Computed values

compound, symmetry, system, method, remark, result
Sn2Ba2N3F3, "Cm, No. 8", -, DFT (PBE), doubtful, density of states N(E) averaged over approximately E_F ± 0.2 eV 0.244 states/eV per atom
Ba2Mn3As2O2, I-4m2, -2% uniaxial strain along [110], DFT (PBEsol), -, lattice parameter a 4.003 Å; lattice parameter c 20.15 Å; density 6.391 g/cm³; nearest-neighbor distance averaged over all atoms 2.361 Å; shortest Ba nearest-neighbour distance 2.725 Å; longest Ba bond length in the first coordination shell 2.735 Å
FeCoNi2B2, Fmm2, -, rVV10, -, computed band gap E_g 0.00 eV
MoW2TaSi8, "P2/m, No. 10", -, DFT-LDA, -, V/N 13.4 Å^3/atom
TaHfN2, "P-3m1, No. 164", -, DFT (r2SCAN), -, density of states N(E) averaged over approximately E_F ± 0.2 eV 0.397 states/eV per atom; mean Fermi speed 5.049 10⁵ m/s
ScCu2GaO4, P312, +3% biaxial strain in the (0001) plane, DFT (PBEsol), -, V/N 12.3 Å^3/atom
GeS, -, 2D sheet, revPBE, doubtful, average electron effective mass 0.54 m_0
Au4Gd4Tb5Mg5, "P4/mmm, No. 123", -, PBE+U, -, V/N 26.6 Å^3/atom